rev-vdW-DF2//r²SCAN+rVV10 gives the etch step (*O)2(*S)SiF + H2O(g) → (*O)2SiF(OH) + *SH (H2O breaking the Si-S back bond; S in place of one of the site's O neighbours) on α-cristobalite SiO2(101) with 4.9 single silanols per nm² (1.63 nm² cell) (remark: r2SCAN+rVV10 missed its lab check on barriers) a reaction barrier measured from the adsorbed initial state of 1.60 eV, a TS energy relative to isolated reactants of 1.02 eV and an E_a,rev of 0.58 eV.